Calculated properties

Q: What does r2SCAN meta-GGA give for (111) cleavage through a layer of substitutional Ge on Si sites in cubic Si (Fd-3m, cubic) (Ge coverage of the plane 7.8 atoms nm⁻² or 1 per primitive 1×1 cell, no net cell charge, cleavage through a 2.36 Å interlayer gap) (remark: on a k-mesh that may miss the band edges)?
A: The calculated band gap (at a rigid opening of 0.25 Å) is 0.73 eV, the calculated band gap (at a rigid opening of 0.45 Å) is 0.70 eV, the calculated band gap (at a rigid opening of 0.6 Å) is 0.67 eV, the calculated band gap (at a rigid opening of 0.65 Å) is 0.65 eV, the calculated band gap (at a rigid opening of 0.9 Å) is 0.51 eV and the calculated band gap (at a rigid opening of 1.4 Å) is 0.20 eV.

Task: estimate the HSE06 on r2SCAN geometries result for cubic BAs (F-43m, cubic) (under (111)[1-10] shear, all other stress components relaxed) (remark: on a coarse k-mesh that may miss the band edges).
Answer: band gap (at r2SCAN's highest stress) 0.00 eV